DFT results

Crystal	Symmetry	Theory	Energy of mixing from SrMgAg2Zn and SrMgAu2Zn in the Imm2 structure [meV/atom]
ZnAuAgMgSr	#5	PET-MAD-S 1.6 (machine-learned potential)	-26.8